* Mg2MnO6W [P21/c], spins alternating (001) planes: SCAN (remark: doubtful: it includes the strain energy of another functional's geometry) energy difference ΔE with respect to the ferromagnetically initialised state -6.56 meV per Mn atom
* La$_{2}$Mn$_{3}$ZnSi$_{4}$ [#115], ISPIN = 1: rev-vdW-DF2 (remark: doubtful: it includes the strain energy of another functional's geometry) energy difference ΔE with respect to the ferromagnetically initialised state 236.7 meV per Mn atom
* Sr$_{2}$Mn$_{2}$OSe$_{2}$F$_{2}$ [#139], ISPIN = 1: BEEF-vdW (remark: doubtful: it includes the strain energy of another functional's geometry) energy difference ΔE with respect to the ferromagnetically initialised state 1225 meV per Mn atom
* Mn$_{6}$Ge$_{2}$P [#189], ISPIN = 1: LDA (remark: doubtful: it includes the strain energy of another functional's geometry) energy difference ΔE with respect to the ferromagnetically initialised state 106.0 meV per Mn atom
* BaLa$_{2}$MnS$_{5}$ [#140], alternating spin-up and spin-down (101) planes: SOGGA (remark: doubtful: it includes the strain energy of another functional's geometry) energy difference ΔE with respect to the ferromagnetically initialised state -63.79 meV per Mn atom
* La$_{2}$MnPt$_{3}$As$_{4}$ [#115], ISPIN = 1: HSE06 (remark: doubtful: it includes the strain energy of another functional's geometry) energy difference ΔE with respect to the ferromagnetically initialised state 2699 meV per Mn atom
* ScMn$_{2}$B$_{6}$ [#71], ISPIN = 1: LDA (remark: doubtful: it includes the strain energy of another functional's geometry) energy difference ΔE with respect to the ferromagnetically initialised state -56.55 meV per Mn atom
* MgMn$_{2}$Hg$_{2}$Te$_{5}$ [#8], ISPIN = 1: PBEsol energy difference ΔE with respect to the ferromagnetically initialised state 1410 meV per Mn atom